{"compound": "Ir(111) surface with a 1/4 ML (2×2) oxygen overlayer in fcc hollow sites", "system": "O atom (in C4CrO4; bonded to C; one of 3 alike) of reacted Cr(CO)6 (split into C4CrO4 (on Ir), CO2 (with O from the slab, with no bond to the surface) and CO (on Ir)), 0.98 nm⁻² coverage", "method": "r2SCAN+rVV10", "remark": "other products may be lower", "bond length O-C [Å]": 1.15, "height above the adsorbate-free surface's top heavy atom [Å]": 2.6}
{"compound": "α-cristobalite SiO2(101) bearing 4.9 Si-H bonds per nm²", "system": "O atom (in C2H5O2; bonded to C, and to Si of the surface) of reacted acetic acid (turned into C2H5O2 (with H from the slab, on Si)), 0.61 nm⁻² coverage", "method": "r2SCAN+rVV10", "remark": "other products may be lower", "bond length O-C [Å]": 1.43, "bond length O-Si (to the surface) [Å]": 1.62, "height above the adsorbate-free surface's top heavy atom [Å]": 0.9}
{"compound": "ZrO2(001) (monoclinic, clean surface)", "system": "O atom (in C5H7O2; bonded to C, and to 2 Zr of the surface) of reacted acetylacetone (enol) (split into C5H7O2 (on Zr) and H (on O)), 0.93 nm⁻² coverage", "method": "r2SCAN+rVV10", "remark": "the surface is metastable, as it has a lower form; other products may be lower", "bond length O-C [Å]": 1.29, "shortest bond length O-Zr (to the surface) [Å]": 2.23, "longest bond length O-Zr (to the surface) [Å]": 2.36, "height above the adsorbate-free surface's top heavy atom [Å]": 0.6}
{"compound": "uncovered (110) face of tungsten", "system": "O atom (in CO; bonded to C, and to 2 W of the surface) of reacted COS (split into CO (on W) and S (on W)), 0.88 nm⁻² coverage", "method": "r2SCAN+rVV10", "remark": "other products may be lower", "bond length O-C [Å]": 1.28, "shortest bond length O-W (to the surface) [Å]": 2.28, "longest bond length O-W (to the surface) [Å]": 2.36, "height above the adsorbate-free surface's top heavy atom [Å]": 1.9}